DFT results

Crystal; Space group; Functional; Remark; ΔE_mix vs. R-3m Li7Ag2N3 and R-3m Li7Au2N3 [meV per atom]
Li7AgAuN3; R3m; PET-MAD-S 1.6 (machine-learned potential); doubtful: the cell and its end members may not have kept one structure; -3.714